Calculated properties

Formula, Space group, Method, Cell volume per atom [Å³ per atom]
WFe4Ge, Imma, r²SCAN, 12.7